1. low-density a-InGaZnO4 (ρ = 5.53 g/cm³), In atom (bonded to 5 O; 3.40 Å from the defect) at an O vacancy holding one H (charge +1; as H on metal; the missing O was bonded to 3 In and 1 Ga; nearest metals Ga at 1.9 Å, In at 2.3 Å, In at 2.4 Å, In at 2.5 Å and In at 3.0 Å): HSE06 on r²SCAN geometries (remark: such values missed their lab check, which had only other elements; a learned potential made the glass) C_Q (e²qQ/h) of ¹¹⁵In -299 MHz